Calculated properties

- SiS2 (010) [Ibam] on top of KZnF3 (100) [Pm-3m]: r2SCAN+rVV10 with HSE06 band edges valence offset (film less substrate) 0.243 eV, conduction offset (film less substrate) -2.26 eV
- HfN (100) [Fm-3m]/Mo (100) [Im-3m] interface, lattice match 2: r2SCAN+rVV10 work of separation 3.05 J/m², shortest distance across 2.51 Å, contact potential -1.58 eV
- CoSi (100) [P2_13]/Ru (10-10) [P6_3/mmc] interface: r2SCAN+rVV10 work of separation 4.51 J/m², shortest distance across 2.25 Å, contact potential -0.215 eV
- Pm-3m LaCd(100) on Fm-3m TiN(100): r2SCAN+rVV10 work of separation 1.71 J/m², shortest distance across 2.54 Å, contact potential 0.224 eV
- R-3m MoB2(01-12) on P-3m1 HfS2(0001): r2SCAN+rVV10 shortest distance across 2.40 Å, interface dipole -0.920 eV
- NaBiO3 (0001) [R-3] on top of NiF2 (101) [P4_2/mnm]: r2SCAN+rVV10 with HSE06 band edges valence offset (film less substrate) 1.57 eV, conduction offset (film less substrate) -1.78 eV
- hexagonal GaInO3 (P6_3/mmc, hexagonal), (10-10) face: DFT (r2SCAN) ionization energy 6.18 eV
- AlP0.8125Sb0.1875/AlP heterojunction, coherently strained to (110)-oriented AlP0.8125Sb0.1875: HSE06 + SOC electron barrier from the first layer into the second -0.0147 eV, hole barrier from the first layer into the second 0.522 eV, theoretical first layer's gap 1.60 eV, theoretical second layer's gap 2.11 eV
- film of Pd5B2 (100) [C2/c] on GaP (110) [F-43m]: r2SCAN+rVV10 with HSE06 band edges (remark: this method failed a lab check: a barrier's change between two metals on one substrate) electron barrier 1.32 eV, hole barrier 0.894 eV
- CoSi2 (110) [Fm-3m]/BaMoO4 (112) [I4_1/a] interface, lattice match 2: r2SCAN+rVV10 shortest distance across 1.69 Å, interface dipole 1.11 eV
- Fm-3m TiN(100) on C2/c SrGa4O7(100): r2SCAN+rVV10 with HSE06 band edges (remark: this method failed a lab check: a barrier's change between two metals on one substrate) electron barrier 0.446 eV, hole barrier 3.93 eV
- AlAs/In0.8125Al0.0625Ga0.125As0.25P0.75 heterojunction, coherently strained to (001)-oriented In0.8125Al0.1875P: HSE06 + SOC electron barrier from the first layer into the second -0.345 eV, hole barrier from the first layer into the second -0.110 eV, theoretical first layer's gap 1.77 eV, theoretical second layer's gap 1.31 eV